Simulation summary

| Compound | Symmetry | Method | Total magnetic moment per atom [μ_B/atom] | experiment |
|---|---|---|---|---|
| ScInCrF6 | #5 | r²SCAN+U | 0.44 | - |
| NaMnF4 | #14 | r²SCAN+U | 0.67 | - |
| Sc5NCl8 | #12 | DFT-r2SCAN | 0.02 | - |
| U2IrC2 | I4/mmm | DFT-r2SCAN | 0.53 | - |
| Ba2YbRuO6 | Fm-3m | DFT-r2SCAN | 0.00 | - |
| Ag3FeV2O8 | C2/c | r²SCAN+U | 0.00 | - |
| brownmillerite-type Sr2Fe2O5 | #46 | r²SCAN+U | 0.00 | - |
| InWO4 | P21/c | r²SCAN+U | 0.00 | - |
| LiTi3Se6 | #164 | r²SCAN+rVV10 | 0.09 | - |
| LaPtO3 | #57 | DFT-r2SCAN | 0.00 | - |
| rhombohedral CrBr3 | - | r²SCAN+U+rVV10 | 0.75 | saturation moment per atom 0.75 μB |
| Ba2V2O5 | #123 | r²SCAN+U | 0.00 | - |